According to HSE06 hybrid DFT, P(Sn) in perovskite BaSnO3 (1 of 8 replaced) (remark: doubtful) has a net spin moment of the cell of 0.000 μB and a largest spin moment on one atom of 0.000 μB. According to DFT (PBEsol), the (11-20) surface of Ca2SnTe3 (space group P-3m1, No. 164) (8.9 Å thin film) has an ionization potential of 4.38 eV.